DFT results

trigonal disilver fluoride (Ag2F) (P-3m1), (10-10) surface, 10.0-Å-thick slab
functional: DFT (LDA)
mean nearest-neighbor separation: 2.323 Å
vertical distance between the film's topmost and bottommost nuclei: 8.757 Å
shortest interatomic distance: 2.290 Å

hexagonal NbZr2HfN4(11-20) surface (P-6m2), 7.7-Å-thick slab
functional: DFT-PBEsol
mean nearest-neighbor separation: 2.135 Å
vertical distance between the film's topmost and bottommost nuclei: 6.174 Å
shortest interatomic distance: 2.012 Å

monoclinic In2ScYN4(010) surface (Cm), 6.6-Å-thick slab
functional: DFT-PBEsol
mean nearest-neighbor separation: 2.138 Å
vertical distance between the film's topmost and bottommost nuclei: 5.215 Å
shortest interatomic distance: 2.035 Å

monoclinic Al2Cu3(001) surface (C2/m), 12.7-Å-thick slab
functional: DFT-PBEsol
mean nearest-neighbor separation: 2.482 Å
vertical distance between the film's topmost and bottommost nuclei: 11.34 Å
shortest interatomic distance: 2.425 Å

tetragonal NbHfCN(110) surface (P4/mmm), 11.2-Å-thick slab
functional: DFT-PBE
mean nearest-neighbor separation: 2.194 Å
vertical distance between the film's topmost and bottommost nuclei: 9.274 Å
shortest interatomic distance: 2.093 Å

rutile magnesium fluoride(110) surface, 13.1-Å-thick slab
functional: DFT-PBEsol
mean nearest-neighbor separation: 1.954 Å
vertical distance between the film's topmost and bottommost nuclei: 12.51 Å
shortest interatomic distance: 1.898 Å

TiNiGe2 (Pmn21), (100) surface, 7.7 Å film
functional: DFT-PBEsol
mean nearest-neighbor separation: 2.449 Å
vertical distance between the film's topmost and bottommost nuclei: 6.158 Å
shortest interatomic distance: 2.337 Å

CoFe2, film with its surfaces parallel to the (010) planes, parent-cubic {110} orientation, thickness of about 8 Å, with replacement of the outermost iron by copper
functional: DFT-PBEsol
mean nearest-neighbor separation: 2.378 Å
geometric thickness (center to center of the outermost atoms): 6.027 Å
first-neighbor distance from a substitutional site to the film's host atoms: 2.429 Å

In2Ga2AlAs5 (R3m), (11-20) surface, 4.2 Å film
functional: DFT-PBE
mean nearest-neighbor separation: 2.474 Å
vertical distance between the film's topmost and bottommost nuclei: 2.860 Å
shortest interatomic distance: 2.422 Å

Nb (Im-3m), (311) surface, 4.0 Å film
functional: DFT-PBEsol
mean nearest-neighbor separation: 2.521 Å
vertical distance between the film's topmost and bottommost nuclei: 2.719 Å
shortest interatomic distance: 2.429 Å

orthorhombic CuSrBaO3(010) surface (Imm2), 4.0-Å-thick slab
functional: DFT-PBEsol
mean nearest-neighbor separation: 2.089 Å
vertical distance between the film's topmost and bottommost nuclei: 2.890 Å
shortest interatomic distance: 1.860 Å

monoclinic SnNbS4 (P2/m), nanosheet, 2 monolayers
functional: PBE+D3(BJ)
mean nearest-neighbor separation: 2.475 Å
geometric thickness (center to center of the outermost atoms): 8.614 Å
average interlayer distance d: 5.647 Å

zirconium trialuminide (ZrAl3), film with its surfaces parallel to the (100) planes, ~8 Å thick, outermost Al replaced by Ir
functional: DFT-PBE
mean nearest-neighbor separation: 2.561 Å
geometric thickness (center to center of the outermost atoms): 6.443 Å
first-neighbor distance from a substitutional site to the film's host atoms: 2.498 Å

L11 PdPt(11-20) surface (R-3m), 6.9-Å-thick slab
functional: DFT-PBEsol
mean nearest-neighbor separation: 2.637 Å
vertical distance between the film's topmost and bottommost nuclei: 5.403 Å
shortest interatomic distance: 2.573 Å

rhombohedral SnSb2Te4 (R-3m), nanosheet, 2 monolayers
functional: rVV10
mean nearest-neighbor separation: 3.104 Å
geometric thickness (center to center of the outermost atoms): 25.25 Å
average interlayer distance d: 14.02 Å

MnP-type zirconium monotelluride(010) surface, 9.3-Å-thick slab
functional: DFT-PBEsol
mean nearest-neighbor separation: 2.811 Å
vertical distance between the film's topmost and bottommost nuclei: 7.957 Å
shortest interatomic distance: 2.753 Å